Simulation summary

Task: estimate the PBEsol0 result for the point defect C_N (site 1 of 8) in Al2GaInN4 (Cm, no. 8) (1 in 16).
Answer: calculated largest eigenvalue gap in the neighborhood of the Fermi level 1.567 eV, calculated electronic gap between occupied and empty levels 0.000 eV, total spin magnetic moment of the cell 1 μB and largest local spin magnetic moment μ_spin 0.273 μB